Pd₂SnSi (P2₁/m, #11), 119Sn Mössbauer parameters | r²SCAN | isomer shift against CaSnO3 or SnO2 (Sn): 2.03 mm/s | quadrupole splitting (Sn): 0.56 mm/s | field gradient Vzz (Sn): -6.64 ×10²¹ V/m² | field gradient's asymmetry (Sn): 0.26
Zn2NI (Pnma) | r²SCAN | electrons per atom (filled shells, Zn 3d): 9.9 | band centre from the valence band top (filled shells, Zn 3d): -5.86 eV | electrons per atom (filled shells, N 2p): 4.8 | band centre from the valence band top (filled shells, N 2p): -2.73 eV | electrons per atom (filled shells, I 5p): 5.7 | band centre from the valence band top (filled shells, I 5p): -1.62 eV